We ran PBEsol+SOC + Landauer transport on the Ta-doped Σ5 (310)[001] symmetric tilt grain boundary in bcc W (substitutional at W site, 3.15 solute atoms/nm²) (remark: the same calculation in r2SCAN missed its lab check on pure metals' clean boundaries; may not be converged) and found that its increase in resistance-area product over the clean boundary is 0.15 fΩ m², its Sharvin-corrected specific resistance is 1.39 fΩ m², its mean electron reflection probability is 52.8 % and its Landauer conductance per unit area is 0.3809 ×10¹⁵ S/m².